{"formula": "Hf3Zr3CN5", "sg": "#25", "xc": "r2SCAN meta-GGA", "unit-cell edge length a [Å]": 3.239, "b-axis length [Å]": 4.564, "c lattice constant [Å]": 9.729}